Computed values

Calculations on the reaction Si-N + HCl → Si-Cl + H-N of one molecule with one Si-N bond in a-Si₄O₅N₂ (lowest-lying among such bonds considered) with PBE0-D3(BJ) on r2SCAN+rVV10 geometries (remark: the same calculation in r2SCAN+rVV10 missed its lab check on reaction energies; a learned potential made the glass) yield an energy of the product minus that of the free molecule plus the empty glass of -1.79 eV.

With LAK on r2SCAN geometries, we obtain for an O atom (bonded to 3 In; to 4 In without the defect; 3.00 Å from the defect) at an O vacancy with one H 2.3 Å away (charge -1; as H on metal; the missing O was bonded to 2 In and 2 Ga; the metals nearest to the vacant site are In at 1.8 Å, Ga at 2.2 Å, In at 2.4 Å, Ga at 2.4 Å and In at 2.8 Å) in amorphous multicomponent oxide with In, Ga and Zn cations in a mole ratio of 3:2:1 (remark: such values missed their lab check; a learned potential made the glass; metals trap two of the electrons, and in HSE06 such forms are almost never as stable as charge +1) a ¹⁷O quadrupole coupling constant (C_Q) of 3.03 MHz.

With r2SCAN on r2SCAN+rVV10 geometries, we obtain for N-substituted γ-InSe (R3m, 6.25% N on the Se site, 1.1×10²¹ cm⁻³) (bulk layered compound, periodically repeated neutral dopant, 3-fold In-coordinated site in the top half of its layer along z, undoped r2SCAN+rVV10 lattice parameters, site symmetry 3m, scalar-relativistic) (remark: not checked against measurements; another form is close in energy, and other methods may prefer it; its carriers are neither clearly free nor bound) a dopant-induced CB edge shift (host-core reference) of -0.191 eV, a band-unfolding weight of the CBM state of 84 %, a nitrogen character of the conduction band edge of 3.6 % and a conduction band edge spin splitting (minority minus majority) of 0.059 eV.

With (RPA+rSE)@PBEsol//r2SCAN+rVV10, we obtain for the reaction H(surface) + HBr(g) → Br(surface) + H2(g) on 4H-SiC(0001) with a full H monolayer on the surface Si atoms, after 3.1 nm⁻² of the H have been replaced by Br (A = 0.98 nm² per surface cell) (remark: r2SCAN+rVV10 missed its lab check on metals; on the hexagonally stacked one of this polytype's two terraces) a cumulative average reaction energy up to this coverage, starting from zero of -1.00 eV.

With G0W0@ωB97X-D3(BJ)//ωB97X-D3(BJ), we obtain for gaseous RuI2(CO)2 (name: dicarbonyldiiodoruthenium) (remark: not checked against measurements) a vertical ionization energy from occupied level 13 (counted from the HOMO, degenerate levels as one) of 36.0 eV.

With r2SCAN ΔSCF on r2SCAN+rVV10 geometries, we obtain for a surface Zr atom (bonded to 6 O, and to N of the adsorbate; 1.2 Å below the adsorbate-free surface's top heavy atom) beside the adsorbed product of the step O-H* + SiH(NMe2)3 → O-SiH(NMe2)2* + HNMe2 on (-111)-oriented monoclinic ZrO₂ after surface hydroxylation (4.5 × 10¹⁴ OH/cm² in bridging sites) (θ = 0.75 nm⁻²) (remark: its lab check passed, but had no case like this; its calibration, in a metal, may not carry over; the product may have lower forms; less sure for a transition metal in a compound) a Zr 3d5/2 BE (vs. E_vac of the adsorbate-free surface, one-point calibration to experiment) of 186.37 eV.

With r2SCAN, we obtain for a Ga atom (with a share of the trapped electrons; neighbours O at 1.86, 1.91 and 2.05 Å; nearest metal Zn at 2.39 Å; 3.89 Å from the defect) at an O vacancy holding one H (charge -1; as H on metal; the missing O was bonded to 1 In, 1 Ga and 2 Zn; nearest metals Zn at 1.9 Å, Zn at 2.0 Å, Ga at 2.2 Å, In at 2.2 Å and Ga at 3.4 Å) in amorphous multicomponent oxide with In, Ga and Zn cations in a mole ratio of 1:4:1 (remark: not checked against measurements; a learned potential made the glass; metals trap two of the electrons, and in HSE06 such forms are almost never as stable as charge +1; includes a lasting rearrangement of the glass; without the cell's charged background, about 0.2 eV higher per unit of positive charge; with the core hole its sign may differ) an initial-state ΔBE(Ga 1s) vs. the Ga mean in the defect-free film of 0.00 eV and an initial-state Ga 1s core-level shift (CLS) from the same atom's binding energy in the pristine structure of -0.24 eV.

Calculations on the reaction CpH* → (Cp)* + H* on Al/Ru-terminated RuAl(110) with RPBE//rev-vdW-DF2 yield an activation energy from the adsorbed reactant of 0.59 eV and an Ea,app (from the gas-phase reactant) of -0.24 eV.